{"formula": "(11-20)-oriented Al2InSb3 surface", "sg": "P3m1", "case": "thickness t = 4.5 Å", "xc": "DFT-PBE", "E_vac − E_CBM [eV]": 3.69}
{"formula": "(11-20)-oriented CdHgSeTe surface", "sg": "R3m", "case": "thickness t = 9.1 Å", "xc": "DFT-PBEsol", "E_vac − E_CBM [eV]": 4.44}